[Ru(C₆H₄O₂)(H₂O)₄]⁺ in aqueous solution, octahedral, doublet, ligand bound by 2 phenolic O; ligand, in any protonation state: catecholate by B3LYP-D4/C-PCM with no outer waters => O-H bond length of the most positive H 0.973 Å, zero-point energy 495.7 kJ/mol, coordination number of Ru 6
e + Cr(OH)₂ → OH + Cr(OH)+ + 2e (dissociative ionization, gas phase) by r2SCAN-D4//ωB97X-D3(BJ) (remark: not checked against measurements) => thermochemical threshold energy at 0 K 11.88 eV
*SiClCH₃ → *SiCH₃ + *Cl on Mo₃Si(110) (Si-terminated) by optB88-vdW//rev-vdW-DF2 (remark: not checked against measurements) => reaction energy (each species adsorbed separately) 0.05 eV
4H-SiC, (O_C–O_C) defect complex, ground-state structure at each charge state q by DD-r2SCAN (remark: not checked against measurements) => lowest principal value of the elastic dipole (positive if it expands the crystal) (charge -1, Fermi level at the valence band top) -2.0 eV, middle principal value of the elastic dipole (positive if it expands the crystal) (charge -1, Fermi level at the valence band top) 2.2 eV, highest principal value of the elastic dipole (positive if it expands the crystal) (charge -1, Fermi level at the valence band top) 12.7 eV
Ar–Nb pair (neutral atoms, isolated), for the lowest-energy unrestricted determinant found by scalar-relativistic r2SCAN => expectation value of S² (0.25 Å apart) 3.82, expectation value of S² (0.3 Å apart) 3.76, expectation value of S² (0.35 Å apart) 3.75, expectation value of S² (0.4 Å apart) 0.78, expectation value of S² (0.45 Å apart) 0.78, expectation value of S² (0.5 Å apart) 3.75
cyclo[C(CH₃)CH₂CH₂CH₂CH₂]* + * → cyclo[C(CH₃)CH₂CH₂CH₂CH]* + H* over Ir(111) by optB88-vdW//rev-vdW-DF2 (remark: not checked against measurements) => reaction energy (each species adsorbed separately) -0.37 eV
non-crystalline Al₂O₃ layer over a non-crystalline InGaZnO₄ underlayer, O atom (bonded to 1 H at 1.00 Å, 1 Sn at 1.97 Å and 1 Zn at 2.03 Å; bonded to the added H and Sn; 0.6 Å into the amorphous InGaZnO4 from the interface) at Sn on Ga's site with added H (charge +2; 0.5 Å into the amorphous InGaZnO4 from the interface) in a stack by HSE06 ΔSCF (remark: atoms' shifts narrowly missed their lab check; one small model of the interface; includes a wider rearrangement of the stack; atoms move off their sites) => core-level O 1s binding-energy shift (relative to the same atom without the defect) 1.34 eV
gas-phase dissociation TiMe2⁻ → TiMe + CH3⁻ by ωB97M-V//ωB97X-D3(BJ) (remark: not checked against measurements; spin-contaminated) => dissociation energy at 0 K 3.18 eV
interstitial O solute atom at the Σ27 asymmetric grain boundary of bcc W, (1 4̄ 1)/(1̄1 4̄ 5), 35.4°, site ranked 46 of 88 by stability with a machine-learned interatomic potential (1 = most stable), 0.78 solute atoms/nm² by r²SCAN (remark: not checked against measurements; it moved off that site as it relaxed) => segregation energy from its most stable site in bulk W (negative if bound) -2.33 eV
(001)-oriented SrRuO₃/P4mm-PbTiO₃/SrRuO₃ heterostructure with RuO₂-terminated electrodes under short-circuit boundary conditions, abrupt interfaces, cubic perovskite SrRuO₃ strained to match a single-domain, PbO-terminated film of 17 cation planes, biaxial film strain -2% by r2SCAN+rVV10 (remark: the same calculation in HSE06 missed its lab check; sensitive to spin; carriers spilled into the film in r2SCAN+rVV10, so barriers and fields reflect a pinned band edge, not the interface) => electron barrier (interface that the polarization points away from) 1.56 eV, electron barrier (interface that the polarization points toward) -0.29 eV, hole barrier (interface that the polarization points away from) 0.49 eV, hole barrier (interface that the polarization points toward) 2.34 eV
clean monoclinic HfO₂(1̄11) surface, recoil ejection of O from the surface, kick 25° from the outward normal at a random open azimuth to the O atom, which has 2 O-Hf bonds to the surface and is outermost, 1.31 nm² cell at 0 K, one trajectory after a recoil of 11.14 eV by r2SCAN molecular dynamics => rise of the O (at 5.62 fs) 0.56 Å, rise of the O (at 11.32 fs) 1.04 Å, rise of the O (at 20.02 fs) 1.57 Å, rise of the O (at 28.97 fs) 2.03 Å, rise of the O (at 40.68 fs) 2.54 Å, rise of the O (at 53.57 fs) 3.05 Å
TiN (100), bare, MoOCl4 adsorbed on a full inhibitor layer of ethanol (bound by EtOH → C2H5O* + ½ H2; 6.7 per nm²), less one molecule per cell,, in-plane cell area 1.78 nm² by r2SCAN+rVV10 (remark: not checked against measurements) => molecular adsorption energy (negative if bound) -3.20 eV
wz-GaN:Ca,Zr with 8.33% Ca and 8.33% Zr as percentages of all cation sites, (0001) film, +2% biaxial strain, one Ga₄₀Ca₄Zr₄N₄₈ SQS, single-domain by LDA (remark: not checked against measurements) => piezoelectric constant e33 1.60 C/m², piezoelectric constant e31 -0.35 C/m², piezoelectric constant e15 -0.23 C/m², piezoelectric constant e31,f of a clamped film -0.98 C/m²
a-Si₂N₂O (NH₂: 1.7 nm⁻², OH: 3.4 nm⁻², NH: 3.4 nm⁻²), reaction O-H* + SiHCl3 → O-SiHCl2* + HCl, 1.18 nm² supercell, gas pressure 10 Pa by transition-state theory on HSE06-D3(BJ)//r2SCAN+rVV10 (remark: r2SCAN+rVV10 missed its lab check on sticking probabilities; its edge-sharing tetrahedra may be unusually reactive; one patch of a glass that a learned potential made; the slab has a lower form) => log10 of the reaction probability per collision (250 °C) -2.5
In₂O₃ with an amorphous structure, In atom (bonded to 5 O at 2.04 to 2.20 Å), sample 1, generated by quenching, no defect introduced by HSE06 on r2SCAN geometries (remark: such values missed their lab check, which had only other elements; a learned potential made the glass) => quadrupole coupling C_Q of ¹¹⁵In -241 MHz
amorphous Al2O3 with 7.2 OH per nm², reaction triazole* → triazole at a full inhibitor layer of 1,2,4-triazole (bound by triazole + OH* → C2H2N3* + H2O; 2.7 per nm²), 1.11 nm² cell by transition-state theory on HSE06-D3(BJ)//r2SCAN+rVV10 (remark: r2SCAN+rVV10 missed its lab check on layers' densities and losses; one patch of a glass that a learned potential made; the slab has a lower form) => Arrhenius activation energy of desorption of the gaseous product (250 °C) 1.20 eV, log10 of the rate constant of desorption of the gaseous product in s⁻¹ (250 °C) 6.2
an adlayer of atomic Si on Si/Ti-terminated Ti5Si3(0001), 1.44 nm² cell by rev-vdW-DF2 (remark: not checked against measurements; lies above a mixture of thinner and denser layers in rev-vdW-DF2) => mean formation energy per adsorbate (14.6 per nm², against SiH4(g) and H2(g)) -0.37 eV
amorphous InGaZnO4 of low density (5.53 g/cm³), O atom (bonded to 3 In and 1 Zn; 3.58 Å from the defect) at an O vacancy (charge +2; the missing O was bonded to 2 In and 1 Zn; nearest metals Zn at 2.8 Å, In at 2.9 Å, Zn at 3.2 Å, In at 3.3 Å and Ga at 3.6 Å) by r²SCAN (remark: not checked against measurements; a learned potential made the glass; without the cell's charged background, about 0.2 eV higher per unit of positive charge; with the core hole its sign may differ) => initial-state O 1s binding-energy shift (relative to its element's mean in the defect-free film) 0.51 eV, initial-state O 1s binding-energy shift (relative to the same atom without the defect) 0.11 eV
gas-phase dissociative ionization e⁻ + MeNO2 → CH2NO2⁺ (rearranged) + H + 2 e⁻, parent molecule: nitromethane by PBE0-D3(BJ)//ωB97X-D3(BJ) => thermochemical threshold energy at 0 K 13.41 eV
AlCl₃ on hydroxyl-covered wurtzite ZnO(0001), bridging OH density 5.6 nm⁻², coverage 0.92 per nm², reacted: split into AlCl2 (on O and Zn) and Cl (on Zn), 1 Al-Cl bond opened by r2SCAN+rVV10 (remark: not checked against measurements; the slab has an unscreened polarization field; counts from the monomer, though the vapour can be largely dimers; other products may be lower) => reactive adsorption energy from the gas (negative if exothermic) -4.99 eV
process WSCl₄(g) + e⁻ → WSCl₃(g) + Cl⁺(g) + 2e⁻ by CCSD(T)//ωB97X-D3(BJ) (remark: not checked against measurements; some of this molecule's thresholds have a large triples correction) => thermochemical threshold energy at 0 K 15.79 eV
NH₃/Rh(111) with 1.3 acac nm⁻² preadsorbed, 1.57 nm² cell, acac: acetylacetonate by rev-vdW-DF2 => shortest bond from adsorbate N to surface Rh 2.13 Å, longest N-H bond length within the adsorbate 1.03 Å
bare (110) surface of rutile TiO₂, etch step CCl4(g) → CCl2 (on 1 O) + 2 Cl (each on 1 Ti) (CCl4 breaking its C-Cl bond), 1.15 nm² slab cell by RPBE//r2SCAN+rVV10 (remark: not checked against measurements; sensitive to the slab's thickness; the saddle may be that of another motion) => activation barrier (from the adsorbed state) 1.04 eV, transition-state energy (relative to the separated reactants) 1.49 eV, reverse barrier 2.74 eV, overall barrier (largest rise from any state to a later one) 1.49 eV
gaseous InMe3(thf), thf: tetrahydrofuran by PBE0-D3(BJ) => dipole moment 3.65 D, HOMO energy -6.49 eV, calculated HOMO-LUMO gap 6.10 eV, zero-point energy 589.5 kJ/mol, standard entropy at 298 K 519 J/(mol K), harmonic wavenumber of the strongest infrared band 698 cm-1
amorphous Si₂₈B₂₄N₅₄C₈H₁₀ cell representing SiBCN with 8 at.% H, reaction B-N + HF → B-F + H-N of one molecule with one B-N bond, for one representative 1.43 Å B–N bond, attacked B coordinated by 3 N, leaving N by 3 B, at 111° and 123° to the breaking bond by r2SCAN+rVV10 (remark: this method missed its lab check on reaction energies; the glass is a bond-switching model; this glass's gap and easiest reactions may be those of defects; the attacked bond doesn't fully break) => free energy of reaction (each gas at 1 bar, 25 °C) 0.40 eV, free energy of reaction (each gas at 1 bar, 400 °C) 1.00 eV, free energy of reaction (each gas at 1 bar, 900 °C) 1.79 eV
the gas-phase dissociative electron attachment e⁻ + RhO(OH) → Rh(OH) + O⁻ by PBE0-D3(BJ)//ωB97X-D3(BJ) (remark: not checked against measurements) => thermochemical threshold energy at 0 K 2.72 eV
polar orthorhombic (Pca21) HfO₂ with Ce on 6.25% of the cation sites, (001) film, 0% biaxial strain, one Hf₃₀Ce₂O₆₄ SQS by HSE06 on r2SCAN+rVV10 geometries (remark: not checked against measurements) => calculated band gap (counting any defect levels) 4.01 eV
ZrO₂ with the monoclinic P21/c structure, Sr acceptors on 3.12% of the cation sublattice, O-site vacancies (1.56%) providing charge compensation, on a (001) polar-phase template at -3% epitaxial strain, in its own energetically favored orientation, one Zr₃₁SrO₆₃ quasirandom configuration by r2SCAN+rVV10 => mean Bader charge of Sr 1.59 e, mean Bader charge of Zr 2.67 e, mean Bader charge of O -1.34 e
gaseous dmp, name: 3-dimethylaminopropyl radical by ωB97M-V without VV10//ωB97X-D3(BJ) (remark: not checked against measurements) => mean static electronic polarizability 11.2 Å³
wurtzite Al₀.₆₇Sc₀.₃₃N(0001) film sandwiched between two Al(111) electrodes under short-circuit boundary conditions, 8 cation planes thick, ordered alloy with zigzag chains of the rarer cation, fcc Al strained to fit the film, abrupt single-domain model, with 1/3 N removed for each outermost cation at its top interface, polarized toward the top interface, at the interface that the polarization points away from by r2SCAN+rVV10 (remark: not checked against measurements; an electrode reconstructed) => distance from the film's outermost cations to the electrode's first plane 2.58 Å, buckling of the electrode's first plane 0.89 Å, Bader charge of the nearer half of the electrode 5.57 e/nm², mean Bader charge of the film's outermost N -2.29 e, greatest height of the film's N beyond its outermost cations 0.56 Å
N₂ molecule at an interstitial site in amorphous InGaZnO with an In:Ga:Zn ratio of 3:2:1, void-adjacent site average, E_F = E_CBM, vs. N₂(g) by DD-PBE0 (remark: a learned potential made the glass; not checked against measurements; without dispersion) => formation energy (charge 0) 1.52 eV
an isolated pair of neutral Li and Tl atoms, lowest electronic state found, relative to the separate atoms by scalar-relativistic r2SCAN (remark: not checked against measurements; lacks spin-orbit coupling, which matters here) => interaction energy (1.3 Å apart) 12.35 eV, interaction energy (1.4 Å apart) 8.455 eV, interaction energy (1.5 Å apart) 5.774 eV, interaction energy (1.6 Å apart) 3.908 eV, interaction energy (1.8 Å apart) 1.701 eV, interaction energy (2 Å apart) 0.496 eV